* SnGeO4 (Cmmm), (010) surface, 6.6 Å film: PW91 conduction band minimum below the vacuum level 6.28 eV
* Sb2Se2Te (R3m), isolated sheet, 3L: HSE06@PBE (remark: doubtful) conduction band minimum below the vacuum level 4.10 eV
* HfZrO4 (P21/c), (001) surface, 8.1 Å film: DFT (LDA) conduction band minimum below the vacuum level 3.47 eV
* (010)-oriented ordered Mg0.25Cd0.75S0.5Se0.5 surface (Cm), film thickness 10.5 Å: DFT-PBE conduction band minimum below the vacuum level 4.14 eV
* ordered SiAs0.5P0.5, isolated sheet: DFT (LDA) (remark: doubtful) conduction band minimum below the vacuum level 4.17 eV
* BN, isolated sheet: r2SCAN+rVV10 conduction band minimum below the vacuum level 0.86 eV
* Al2NP (R3m), (11-20) surface, 8.6 Å film: DFT-PBEsol conduction band minimum below the vacuum level 4.37 eV
* Mg4ZnO5 (C2/m), (100) surface, 17.2 Å film: DFT-PBE conduction band minimum below the vacuum level 4.06 eV